Crystal & Symmetry & Theory & Remark & Highest zone-center phonon frequency [cm⁻¹] \\
\hline
Sr3Au2Sn & #123 & PET-OMat-S (machine-learned potential) & without LO-TO splitting & 128 \\
YBiO2I2 & #99 & BEEF-vdW & without LO-TO splitting & 455 \\
HfRhCuAl & #216 & DFT (PBEsol) & without LO-TO splitting & 260 \\
LaRhGe & C2/m & PET-OMat-S (machine-learned potential) & without LO-TO splitting & 254 \\
MgCu2SiS4 & I-42m & PET-OMAD-S (machine-learned potential) & without LO-TO splitting & 501 \\
Mn4FeNi5 & #12 & MACE-MPA-0 (machine-learned potential) & without LO-TO splitting & 253 \\
CaTl2Br4 & #12 & DFT (PBEsol) & without LO-TO splitting & 199 \\
CaLaInGa & #216 & MACE-MPA-0 (machine-learned potential) & without LO-TO splitting & 157 \\
MnNi2Al3 & #123 & DFT (PBEsol) & without LO-TO splitting & 359 \\
Sr2YCu3O6 & #123 & MACE-MPA-0 (machine-learned potential) & without LO-TO splitting & 633 \\
Au5CuSn6 & #162 & DFT (PBEsol) & without LO-TO splitting & 188 \\
FePtNi & C2 & EAM (force field) & without LO-TO splitting & 266 \\
W2Fe3Si & P63/mmc & r2SCAN meta-GGA & doubtful; without LO-TO splitting & 484 \\
La2AgSi3 & #187 & DFT (PBEsol) & without LO-TO splitting & 328 \\
Y5S6 & #12 & DFT (PBEsol) & without LO-TO splitting & 317 \\
CdHg2Te3 & F222 & PET-MAD-S 1.6 (machine-learned potential) & without LO-TO splitting & 120 \\
TaNiGa & #187 & DFT (PBEsol) & without LO-TO splitting & 292 \\
SrIrCoSi2 & #119 & SevenNet-0 (machine-learned potential) & without LO-TO splitting & 364 \\
Sr3Au2Sn2 & #12 & PET-OMat-S (machine-learned potential) & without LO-TO splitting & 145 \\
CaFeIrP2 & #119 & PET-OMat-S (machine-learned potential) & without LO-TO splitting & 383 \\
Nb5Pd4Au & P4/mmm & DFT (PBEsol) & without LO-TO splitting & 213 \\
La3Ti2N6 & #139 & DFT (PBEsol) & without LO-TO splitting & 708 \\
Au6Ag2Zn3 & #12 & PET-OMat-S (machine-learned potential) & without LO-TO splitting & 145 \\
Mg2PbS3 & #164 & PET-OMat-S (machine-learned potential) & without LO-TO splitting & 340 \\